DFT results

formula	space group	system	theory	remark	result
LaAgCu	C2/m	-	DFT-PBEsol	without LO-TO splitting	highest optical phonon frequency at Γ 182 cm⁻¹
K2NaI3(100)	Immm	thickness t = 7.2 Å	SCAN+rVV10	doubtful: it includes the strain energy of another functional's geometry	surface energy 0.27 J m⁻²
Hf2SnSSe5	P3m1	-	DFT (LDA)	-	calculated largest energy gap near the Fermi level 0.295 eV; calculated energy gap between occupied and unoccupied states 0.295 eV
Pt5Se6Te4	P-1	Br-for-Se substitution (Br_Se) (site 2 of 3), 1 out of 12	DFT (LDA)	-	density of states N(E) averaged over approximately EF ± 0.4 eV 0.398 states/eV per atom
Mg4Cd4S4TeSe3	I4/mmm	-	DFT-r2SCAN	-	ΔEf -1.02 eV/atom
Ti3FeRh2(101)	P4/mmm	thickness t = 8.4 Å	DFT-r2SCAN	-	surface energy 2.52 J m⁻²
LaFeSi3	I4mm	neutral interstitial Fe (Fe_i), 25 atoms per supercell, pure elements as reference	PET-OMat-S (machine-learned potential)	-	E_f 0.62 eV
Y2Ni2Te	P-6m2	neutral Ni vacancy defect (Vac_Ni) (site 1 of 2), 35 atoms per supercell, pure elements as reference	DFT-HSE06	doubtful: it includes the strain energy of another functional's geometry	E_f 0.78 eV